compound; method; remark; result
the reaction Ru(cyclo[CH2CHCHCHCHCH])(CO)3* → Ru(CO)3* + cyclo[CH2CHCHCHCHCH]* on Ru(10-15); harmonic transition-state theory on optB88-vdW//rev-vdW-DF2; the same calculation in rev-vdW-DF2 missed its lab check on barriers; "log10 of the forward rate constant in s⁻¹ (200 °C) 9.6; log10 of the forward rate constant in s⁻¹ (300 °C) 10.2; log10 of the forward rate constant in s⁻¹ (400 °C) 10.6; log10 of the backward rate constant in s⁻¹ (300 °C, per site at unit coverages) 1.0"
surface reaction CH2CO* + O* ⟶ CHCO* + OH* on the Mo(110) slab; harmonic transition-state theory on RPBE//rev-vdW-DF2; -; "log10 of the forward rate constant in s⁻¹ (200 °C, per site at unit coverages) -0.6; log10 of the forward rate constant in s⁻¹ (300 °C, per site at unit coverages) 1.8; log10 of the forward rate constant in s⁻¹ (400 °C, per site at unit coverages) 3.6; log10 of the backward rate constant in s⁻¹ (300 °C, per site at unit coverages) 5.9"